DFT results

CeMo2CSi2 [P4/mmm], point defect Ga(Si), 1 in 8 by HSEsol → DOS within ~0.4 eV of E_F 0.496 states/eV per atom
Hf3NbN4 [C2/c] by DFT (r2SCAN) → DOS within ~0.4 eV of E_F 0.291 states/eV per atom
ZrTi2C3 [I4/mmm], point defect Si(C) (next to 2 Ti and 4 Zr), 1 in 15 by DFT (r2SCAN) → DOS within ~0.4 eV of E_F 0.154 states/eV per atom
ordered MoSe0.5Te1.5, neutral point defect V(Te) (site 1 of 3) in a sheet, 36-atom cell by DFT-PBEsol → DOS within ~0.4 eV of E_F 0.353 states/eV per atom
MgMnRh2 [P4/mmm], point defect Cr(Mn), 1 in 8 by DFT-PBEsol → DOS within ~0.4 eV of E_F 0.694 states/eV per atom, spin polarisation in the vicinity of the Fermi level -6.22 %, total spin moment m_s of the cell 0.956 μ_B, maximum spin magnetic moment on a single atom 3.526 μ_B
Zr4NbAu3 [P4/mmm], In substituting for Au (8-fold site), 1 in 12 by hybrid DFT (HSE06) → DOS within ~0.4 eV of E_F 0.792 states/eV per atom
fluorite-type PtSn2 [Fm-3m], Al substituting for Pt, 1 in 8 by DFT (LDA) (remark: doubtful) → DOS within ~0.4 eV of E_F 0.443 states/eV per atom
V4Mo5 [C2/m], neutral point defect Vac(Mo) (site 2 of 3), 36-atom cell by HISS → DOS within ~0.4 eV of E_F 0.591 states/eV per atom
Ca2Pd3AuSi4 [P-4m2] by BEEF-vdW → DOS within ~0.4 eV of E_F 0.467 states/eV per atom
HfTaSn2S8 [C2/m], point defect In(Sn), 1 in 4 by HSE06+D3(BJ) → DOS within ~0.4 eV of E_F 0.239 states/eV per atom
TiAu8 [I4/mmm] by OFR2 → DOS within ~0.4 eV of E_F 0.679 states/eV per atom
Mg4Pd5Bi4 [R3m], neutral point defect Mg(i), 52-atom cell by OFR2 → DOS within ~0.4 eV of E_F 0.341 states/eV per atom
ordered Pt2Ge0.5Si0.5 [P4/mmm], neutral point defect Pt(Ge), 24-atom cell by DFT-PBEsol → DOS within ~0.4 eV of E_F 0.387 states/eV per atom
Nb3Au2 [I4/mmm], Ge substituting for Au, 1 in 10 by DFT-PBEsol → DOS within ~0.4 eV of E_F 0.595 states/eV per atom
Co9Se8 [I4/mmm], neutral Se vacancy (4-fold site), 34-atom cell by OFR2 → DOS within ~0.4 eV of E_F 0.658 states/eV per atom, spin polarisation in the vicinity of the Fermi level -7.33 %, total spin moment m_s of the cell 2.636 μ_B, maximum spin magnetic moment on a single atom 1.485 μ_B
TiTa5Al2C4 [P3m1] by DFT-PBEsol → DOS within ~0.4 eV of E_F 0.288 states/eV per atom
Hf6Zr2CN7 [Pmmm] by DFT-PBEsol → DOS within ~0.4 eV of E_F 0.275 states/eV per atom
Ti11SbAl4C8 [P-6m2], middle pair by r2SCAN+SOC → DOS within ~0.4 eV of E_F 0.338 states/eV per atom
ordered WGe0.75Si1.25 [Amm2], point defect Al(Si) (next to 3 Ge, 2 Si and 5 W), 5% Al by DFT-PBEsol → DOS within ~0.4 eV of E_F 0.208 states/eV per atom
Sr8PtBi5 [I-4], neutral point defect V(Sr) (9-fold site), 28-atom cell by hybrid DFT (HSE06) → DOS within ~0.4 eV of E_F 0.147 states/eV per atom
Cu14ZnIn [P4/mmm] by hybrid DFT (HSE06) → DOS within ~0.4 eV of E_F 0.223 states/eV per atom
Mg2VO4 [Fd-3m], point defect Cr(Mg), 1 in 16 by r2SCAN+rVV10 (remark: doubtful: the run may have ended in a false, metastable or unconverged electronic or spin state) → DOS within ~0.4 eV of E_F 0.291 states/eV per atom
Y6RhIn2 [P-62m], neutral point defect Y(In), 27-atom cell by HSE12s → DOS within ~0.4 eV of E_F 1.061 states/eV per atom
IrCo4Pt [C2] by DFT-PBEsol → DOS within ~0.4 eV of E_F 1.291 states/eV per atom, spin polarisation in the vicinity of the Fermi level -32.35 %, maximum spin magnetic moment on a single atom 1.731 μ_B
anti-CdI2-type Ti2O [P-3m1] by r2SCAN+D3(BJ)-ATM → DOS within ~0.4 eV of E_F 0.361 states/eV per atom
MnCo5Ni4 [Pmmm] by DFT (r2SCAN) → DOS within ~0.4 eV of E_F 0.851 states/eV per atom, spin polarisation in the vicinity of the Fermi level -65.99 %, maximum spin magnetic moment on a single atom 3.546 μ_B
Au4Zn3In [Pmma], point defect Cd(In), 1 in 4 by DFT (r2SCAN) (remark: doubtful) → DOS within ~0.4 eV of E_F 0.217 states/eV per atom
L12 MnPt3 [Pm-3m], point defect Mg(Pt), 1 in 24 by HSEsol → DOS within ~0.4 eV of E_F 0.458 states/eV per atom, spin polarisation in the vicinity of the Fermi level 6.28 %, maximum spin magnetic moment on a single atom 4.296 μ_B
SmAu2Si2 [I4/mmm] by DFT-PBEsol → DOS within ~0.4 eV of E_F 1.710 states/eV per atom, spin polarisation in the vicinity of the Fermi level 83.50 %, maximum spin magnetic moment on a single atom 5.567 μ_B
V12Pt3As [Pmmm], neutral point defect Vac(V) (site 4 of 5), 32-atom cell by HISS → DOS within ~0.4 eV of E_F 0.548 states/eV per atom
TaPtCu4 [F-43m], point defect Ni(Cu), 1 in 16 by r2SCAN+rVV10 → DOS within ~0.4 eV of E_F 0.449 states/eV per atom
IrRh [Pmmn], neutral point defect V(Rh), 32-atom cell by DFT (r2SCAN) → DOS within ~0.4 eV of E_F 1.056 states/eV per atom